DFT results

Q: What does ωB97M-V/C-PCM//B3LYP-D4 give for the aqueous cleavage of the Sn-O bond of Sn(OH)3-OIn(OH)2(H2O) (a cluster model of an oxide of In, Ga, Zn or Sn, such as IGZO or ITO) by HF with H3O⁺ (3 further explicit waters, etchant at 1 mol/L, its parts already together, a path on which the metal first binds the new group) (remark: this method missed its lab check; includes the metal's uptake of water; the metal may hold too few waters; forms with a further bridge, which can be much lower, were left out)?
A: The Gibbs energy of the reactant complex relative to the separated reactants (25 °C) is -155.4 kJ/mol, the Gibbs energy of the first transition state relative to the separated reactants (Sn-F forms, 25 °C) is -129.8 kJ/mol, the Gibbs energy of the intermediate relative to the separated reactants (with the bond whole and a new group other than water on the metal, 25 °C) is -193.2 kJ/mol, the Gibbs energy of the second transition state relative to the separated reactants (Sn-O breaks, 25 °C) is -146.2 kJ/mol and the Gibbs energy of the product complex relative to the separated reactants (25 °C) is -151.0 kJ/mol.